{"formula": "Pt5Ni3Si8", "sg": "Pm", "case": "neutral Si vacancy (site 6 of 8), 32-atom cell, from the pure elements", "xc": "r2SCAN+SOC", "remark": "doubtful: it includes the strain energy of another functional's geometry", "E_form [eV]": 0.77}
{"formula": "Ca2 In8 Pd1", "sg": "P4/mmm", "xc": "DFT (r2SCAN)", "C33 [GPa]": 81.02, "C44 [GPa]": 28.10, "Poisson's ratio (Voigt–Reuss–Hill average)": 0.292}
{"formula": "Sc9HfAl2", "sg": "P4/mmm", "case": "neutral Sc vacancy (site 4 of 4), 24-atom cell, from the pure elements", "xc": "TPSS", "remark": "doubtful: it includes the strain energy of another functional's geometry", "E_form [eV]": 2.09}
{"formula": "Ag1 Au1 Sn1", "sg": "F-43m", "case": "(110) surface, slab thickness = 9.0 Å", "xc": "rVV10", "remark": "doubtful", "average DOS within approximately ±0.2 eV of the Fermi level [states/eV per atom]": 0.298}
{"formula": "Cu5 Pd4", "sg": "Immm", "case": "(010) surface, slab thickness = 8.0 Å", "xc": "r2SCAN+SOC", "average DOS within approximately ±0.2 eV of the Fermi level [states/eV per atom]": 0.583}
{"formula": "Pt5 Sn1", "sg": "C2/m", "case": "(100) surface, slab thickness = 4.2 Å", "xc": "hybrid DFT (HSE06)", "work function φ [eV]": 5.05}
{"formula": "Ir1 Ni3 Pt3", "sg": "R-3", "case": "(10-11) surface, slab thickness = 11.0 Å", "xc": "r2SCAN+rVV10", "work function φ [eV]": 5.27}
{"formula": "NaTmS2O8", "sg": "P21/m", "case": "(010) surface, 3.4 Å film", "xc": "DFT-PBEsol", "electron affinity [eV]": 6.73}
{"formula": "Ni10AlGaAs2", "sg": "I4/mmm", "xc": "DFT-PBEsol", "longitudinal wave speed cL in a polycrystal [km/s]": 6.085, "transverse elastic wave velocity in the polycrystal [km/s]": 3.231, "Debye characteristic temperature from elastic data [K]": 472.6}
{"formula": "Al4 Co1 Cu2", "sg": "R-3m", "case": "neutral aluminum on the copper site, 28-atom simulation cell, with respect to the elemental phases", "xc": "DFT (r2SCAN)", "E_form [eV]": 0.42}
{"formula": "O3 Tb2", "sg": "P-3m1", "case": "(0001) surface, slab thickness = 11.5 Å", "xc": "DFT-PBEsol", "work function φ [eV]": 3.70, "observed": "O3 Tb2 (Ia-3): work function 2.1 eV (apparent (Richardson) work function, thermionic emission)"}
{"formula": "ordered Zr0.5Ti0.5NbN2", "sg": "P3m1", "case": "(11-20) surface, slab thickness = 4.5 Å", "xc": "DFT (r2SCAN)", "mean nearest-neighbour (NN) spacing [Å]": 2.012, "separation of the film's two opposite outermost atomic planes [Å]": 3.044, "minimum atomic pair distance r_min [Å]": 1.890}
{"formula": "InSbSSe2", "sg": "P3m1", "case": "sheet, 3 layers", "xc": "DFT (LDA)", "remark": "doubtful", "electron affinity [eV]": 4.42}
{"formula": "Sr3Rh2Cu", "sg": "R-3c", "case": "neutral Cu interstitial, 24-atom cell", "xc": "DFT (r2SCAN)", "maximum atomic displacement in the host lattice [Å]": 0.360}
{"formula": "Ga3 Rh1 Sc3 Si2", "sg": "P-62m", "case": "(10-10) surface, slab thickness = 22.6 Å", "xc": "DFT (r2SCAN)", "average DOS within approximately ±0.2 eV of the Fermi level [states/eV per atom]": 0.319}
{"formula": "Al2 In1 Y5", "sg": "Fmmm", "xc": "OFR2", "average DOS within approximately ±0.4 eV of the Fermi level [states/eV per atom]": 1.037}
{"formula": "ordered Ta0.25Nb0.75S2", "sg": "R3m", "xc": "PET-OMat-S (machine-learned potential)", "remark": "doubtful: it includes the strain energy of another functional's geometry", "formation energy from the elements [eV/atom]": -1.02}
{"formula": "Ca2 Ga1 Pd6", "sg": "C2/m", "xc": "DFT-PBEsol", "average volume per atom [Å3/atom]": 17.6}
{"formula": "B1 W2", "sg": "I4/mcm", "case": "phosphorus on the boron site, 1 of 8 replaced", "xc": "DFT (LDA)", "remark": "doubtful: it includes the strain energy of another functional's geometry", "ΔE_sub [eV]": 0.65}
{"formula": "Hf2 S4 Se2 Sn1", "sg": "Cm", "case": "nanosheet, number of layers: 1", "xc": "sX-LDA", "calculated lowest direct band-gap energy E_dir [eV]": 1.718}
{"formula": "TaVCr2W2Mo2", "sg": "P-4m2", "xc": "r2SCAN+rVV10", "remark": "doubtful: it includes the strain energy of another functional's geometry", "formation energy referenced to the P-4m2 phases of TaVW4Mo2 and TaVCr4Mo2 [meV atom⁻¹]": 39.54}
{"formula": "S1 Sb3 Sc5", "sg": "P-31m", "case": "phosphorus on the sulfur site, 1 of 6 replaced", "xc": "PET-OMat-S (machine-learned potential)", "ΔE_sub [eV]": 0.93}
{"formula": "ordered Mo1.5W1.5Si", "sg": "R32", "xc": "RPA@r2SCAN", "formation energy referenced to the Pm-3n phases of Mo3Si and W3Si [meV atom⁻¹]": -7.410}
{"formula": "Cs1 F6 Hg1 Rb1", "sg": "P3m1", "case": "neutral cesium interstitial, 27-atom simulation cell, with respect to the elemental phases", "xc": "rMS-RPBEl", "remark": "doubtful: it includes the strain energy of another functional's geometry", "E_form [eV]": -1.06}